{"compound": "Ge substituted for the threefold-coordinated Al of a dangling bond backed by three N, near the interface of Si₃N₄ with the polar faces of Al₀.₂₅Ga₀.₇₅N", "system": "0.7 Å into the Al0.25Ga0.75N from interface 1, the metal face, (0001), of Al0.25Ga0.75N against Si3N4", "method": "r2SCAN meta-GGA", "remark": "one site in one model; shallow levels aren't counted; the defect moves or rebonds away from this site", "stable charge with the Fermi level at the VBM of Al0.25Ga0.75N [e]": 2, "stable charge with the Fermi level at the CBM of Al0.25Ga0.75N [e]": 0.00}
{"compound": "CH2OH adsorbed on Rh(211) precovered with 2.8 CH2CHCH2 per nm²", "system": "1.07 nm² cell", "method": "RPBE//rev-vdW-DF2", "remark": "the same calculation in rev-vdW-DF2 missed its lab check on clean surfaces", "formation energy (against CH4(g), H2O(g) and H2(g)) [eV]": 1.99, "change in adsorption energy from the clean surface (positive if weaker) [eV]": 0.64}
{"compound": "hafnon (HfSiO₄)", "system": "defect pair of an Al atom occupying a Si lattice site and a Si antisite on the Hf site, charge 0, spin 1/2, about C1 symmetry, nucleus: O with 2 Si at 1.64 to 1.93 Å and 1 Hf at 2.19 Å, 2.48 Å from the atom with the most spin", "method": "r2SCAN on HSE06 geometries", "remark": "a lower, rearranged state exists; in a test radical the isotropic part was over 25% off the all-electron value", "isotropic ¹⁷O hyperfine coupling a [MHz]": -10.8, "axial ¹⁷O hyperfine coupling b (A∥ = a + 2b) [MHz]": -2.86}
{"compound": "H interstitial in amorphous In-Si-Zn-O (In:Si:Zn = 3:1:2)", "system": "mean over sites", "method": "HSE06 hybrid DFT", "remark": "a learned potential made the glass; not checked against measurements; some of its traps are shallow in r2SCAN, and may ionise in a larger cell", "energy as a hydroxyl beside two trapped electrons less that as a hydride (charge -1) [eV]": -0.50}